- the gas-phase dissociative electron attachment e⁻ + GaMe(O2CH) → Ga(O2CH)⁻ (rearranged) + CH3: PBE0-D3(BJ)//ωB97X-D3(BJ) (remark: not checked against measurements) thermodynamic energy threshold E_thr at 0 K 0.88 eV
- AsBr2 + Br⁺ + 2e⁻ channel in the electron ionization of gas-phase AsBr3: B2GP-PLYP-D3(BJ)//ωB97X-D3(BJ) (remark: not checked against measurements) thermodynamic energy threshold E_thr at 0 K 14.20 eV
- NH2⁺ + Zr + 2e⁻ fragmentation channel of gas-phase Zr(NH2) under electron ionization: CCSD(T)//ωB97X-D3(BJ) (remark: not checked against measurements; a ground state's spin is unsure; an atom's spin-orbit lowering may be too small) thermodynamic energy threshold E_thr at 0 K 15.16 eV
- dissociative attachment process e + ReO(OH) → O + Re(OH)⁻ in the gas phase: ωB97M-V//ωB97X-D3(BJ) (remark: not checked against measurements) thermodynamic energy threshold E_thr at 0 K 5.84 eV